Calculated properties

At the r²SCAN+rVV10 level, Ca3InBi2N (Immm, no. 71) shows a 6p-projected electron count per Bi site in the occupied bands of 4.5, a band center ε_6p − EF of occupied Bi states of -1.61 eV, a 2p-projected electron count per N site in the occupied bands of 4.6 and a band center ε_2p − EF of occupied N states of -2.30 eV.

According to r2SCAN, Rb2BO2(OH) (Pnma, no. 62) has a Vzz(H) of 2.60 ×10²¹ V/m², an EFG asymmetry parameter η at the H site of 0.04, a H quadrupolar coupling constant CQ (absolute value) of 0.180 MHz, a H NQR frequency ν_NQR (highest line) of 0.137 MHz, a Vzz(B) of 2.48 ×10²¹ V/m² and an EFG asymmetry parameter η at the B site of 0.72.